Simulation summary

compound  symmetry  case  functional  remark  surface energy [J/m²]
BiCl8Pa (101) surface  Pnma, #62  -  r2SCAN+rVV10  -  0.08
AlHfMn3Nb (11-23) surface  P6_3mc, #186  -  r²SCAN  -  2.30
O4SiV2 (001) surface  Imma, #74  -  r²SCAN  may be polar  1.40
Fe3MnSi4 (10-11) surface  R3, #146  -  r²SCAN  -  1.95
GeHgLiNa (001) surface  P-1, #2  -  r2SCAN+rVV10  -  0.44
CsCu2F6  I41/amd  (112) surface  r2SCAN+rVV10  perhaps lowered by a distortion  0.61
LaMnO7OsTh (110) surface  Imm2, #44  -  r2SCAN+U  -  0.91
Hf3Ni8Sc5 (211) surface  Pm-3m, #221  spin-unpolarized  GGA-PBEsol  -  1.78
B14Se5  Cm  (111) surface  r2SCAN+rVV10  -  1.29
V4CP2  P-62m  (22-41) surface  r²SCAN  -  2.25
CsNi4As7  R-3  (0001) surface, no spin  r²SCAN  -  0.01
GeS3Sn (001) surface  P2_1/m, #11  -  r2SCAN+rVV10  -  0.16
AsNiSc (100) surface  F-43m, #216  spin-unpolarized  r²SCAN  may be polar  1.65
BaBi2CdIn (001) surface  I-4m2, #119  -  r2SCAN+rVV10  -  0.49
BiInO3  Pbam  (101) surface  r²SCAN  perhaps lowered by a distortion  0.99
Co4HfSbSn2Ti2 (011) surface  Imm2, #44  -  GGA-PBEsol  -  2.04
Fe2P-type GePt2 (11-21) surface  -  terminated at a different atomic plane  r²SCAN  perhaps lowered by a distortion  1.22
S2SnTl2 (010) surface  Fddd, #70  -  GGA-PBEsol  -  0.18
N2O2WZr (001) surface  P2_1, #4  -  r²SCAN  -  1.44
MnFe2B2  Cmmm  (111) surface  r²SCAN  -  2.45
Fe8Nb3Zr (114) surface  I-42d, #122  -  r²SCAN  -  2.64
Fe2PdRh (101) surface  I4/mmm, #139  -  r²SCAN  -  2.11
BaSc2Se4 (011) surface  P2/m, #10  -  r²SCAN  -  0.47
VNi9In2  P4/mmm  (113) surface  r²SCAN  -  1.72